Simulation summary

We ran r²SCAN on CuSbSe (Pmn21) and found that its ρ_calc is 6.84 g/cm3, its decomposition energy ΔEd (compound minus competing phases) is 62 meV atom⁻¹, its cohesive energy (E_coh) is 3.09 eV atom⁻¹ and its DOS at the Fermi level is 0.34 per eV per atom. We ran r2SCAN+U on CuBaO2 (P3121) and found that its bulk elastic modulus is 88 GPa. When CuBaO2 (Im-3m) is measured, the bulk modulus is 114 GPa. We ran r²SCAN on rock-salt ThSe and found that its shear modulus μ is 30 GPa and its elastic modulus (E) is 82 GPa. When MgHg2ZnSe4 (I-42m) (temperature: 300) is calculated with Boltzmann equation in r2SCAN+rVV10, the directionally averaged lattice thermal conductivity κL at 300 K from the r2SCAN phonon BTE is 1.04 W/m-K, the lattice thermal conductivity along the least conductive direction at 300 K (BTE, r2SCAN) is 0.61 W/m-K, the ratio of largest to smallest principal lattice thermal conductivity at 300 K from the phonon Boltzmann equation at the r²SCAN level is 2.05, the mean relative phonon linewidth at 300 K (dispersion-corrected r2SCAN) is 5.9 % and the proportion of κL due to wave-like phonon tunnelling at 300 K (Boltzmann equation, r2SCAN) is 11.72 %. We ran HSE on LN-type TiZnO3 and found that its calculated minimum vertical gap between the valence and conduction bands is 4.64 eV. As measured, TiZnO3 (R-3) has a band gap of 3.1 eV. We ran r²SCAN on Co2Sn5 (C2/c) and found that its ρph(300 K) along the best-conducting direction (r2SCAN) is 36.13 μΩ-cm. We ran G0W0 from r2SCAN, before the exciton on LaAuO2 (R-3m) and found that its calculated G₀W₀ quasiparticle gap (excitonic effects neglected) is 4.06 eV. We ran r²SCAN on the (110) surface of Ba4Pb3Ti4Nb4O24 (P-42m) and found that its γ_surf is 1.04 J m-2.